ScRuRhIn (Pmmm) was studied in DFT-r2SCAN, where its D(EF) equals 0.45 per eV per atom.

La5Bi3 (P63/mcm) was studied in r2SCAN+rVV10, where its atomic volume equals 34.0 Å³ per atom.

Within r2SCAN+U, Ca15NiIr4O24 (C2) is found to have a mean Ca Bader volume of 11.6 Å³, a mean Ni Bader volume of 10.6 Å³, a mean Ir Bader volume of 11.5 Å³ and a mean O Bader volume of 13.4 Å³.

Within r2SCAN shifted to the HSE06 gap, KCuAlF6 (Pnma) is found to have a direct-transition absorption onset at α = 1 × 10⁴ cm⁻¹ of 4.82 eV, a calculated E_onset − Eg of 0.07 eV, a direct-transition absorption onset at α = 10 × 10⁴ cm⁻¹ of 6.17 eV, a 589 nm absorption coefficient due to k-conserving transitions of 0.00 per μm and a limiting efficiency of a 0.5-micrometre-thick solar cell based on the direct absorption spectrum of 0.0 %.

BiInO₃ (bismuth indate) (Pnma) was studied in DFT-r2SCAN, where its electron DOS mass mde equals 1.1 m₀, its electron effective density of states (Nc) at 300 K equals 2.9e+19 per cm³, its spacing of the two lowest CBs equals 0.68 eV, its effective mass (holes) equals 3.4 m₀, its density-of-states mass md* for holes equals 5.5 m₀ and its hole effective density of states (Nv) at 300 K equals 3.2e+20 per cm³.

C₉H₅BrO₂ (P2₁) was studied in r2SCAN + spin-orbit coupling, where its valence-band spin splitting equals 0.00 meV and its spin splitting ΔCB equals 0.00 meV.

Within DFT-r2SCAN, Mg2Hf4CN (P-3m1) is found to have a per-atom electron population of the occupied Hf(5d) states of 3.0, an occupied Hf 5d band centre relative to EF of -2.35 eV, a per-atom electron population of the occupied C(2p) states of 3.3, an occupied C 2p band centre relative to EF of -3.59 eV, a per-atom electron population of the occupied N(2p) states of 4.1 and an occupied N 2p band centre relative to EF of -5.81 eV.

Within r2SCAN+rVV10 shifted to the HSE06 gap, (AsCl₄)(AsF₆) (P4/n) is found to have a real part of the refractive index at 589 nm with the electric field perpendicular to c of 1.66 and a refractive index at 589 nm for light polarized along c of 1.67.

Within DFT-r2SCAN, Zr₆Co₂Ir (Immm) is found to have an interband contribution to ε2 at 0.5 eV of 71, an interband contribution to ε2 at 0.75 eV of 51, an interband contribution to ε2 at 1 eV of 41, an interband contribution to ε2 at 1.25 eV of 38, an interband contribution to ε2 at 1.5 eV of 32 and an interband contribution to ε2 at 2 eV of 28.

Within DFT-HSE06, Ca₄PI₅ (C2/m) is found to have a calculated minimum direct band gap of 2.97 eV, a calculated band gap including spin-orbit coupling of 2.88 eV and a calculated SOC-corrected minimum direct gap of 2.95 eV.

Within r2SCAN+rVV10, C₁₁H₁₅NO₅ (P1̄) is found to have an energy above hull (E_hull) of 234 meV per atom, a cohesive energy of 4.67 eV/atom and a mass per unit volume of 1.45 g cm⁻³.

Pt2PoO4 (I41/a) was studied in DFT-HSE06, where its calculated electronic band gap equals 0.62 eV.

C18H12 (C2/c) was studied in r2SCAN+rVV10 shifted to the HSE06 gap, where its n∞ equals 2.02, its ε∞ equals 4.08, its index of refraction n for 589 nm light equals 2.16, its Δn (long-wavelength limit) equals 0.692, its optical anisotropy Δn (589 nm) equals 0.880 and its V-number equals 8.5.

Within DFT-r2SCAN, Dy₉Sb₅O₅ (P4/n) is found to have a Fermi-level DOS including spin-orbit effects of 0.23 per eV per atom.

Within r2SCAN+rVV10, the Mössbauer signal from 119Sn nuclei in Cs₃Ca₂SnCl₉ (P3̄m1) is found to have a Sn Mössbauer isomer shift with respect to CaSnO₃ or SnO₂ of 4.43 mm/s, a QS(Sn) of 0.02 mm/s, a Vzz(Sn) of -0.20 ×10²¹ V/m² and an EFG asymmetry parameter η at the Sn site of 0.00.

Within r2SCAN+U, Na₂TlPuBr₆ (R3) is found to have a site-projected magnetic moment of Pu of 4.82 Bohr magnetons.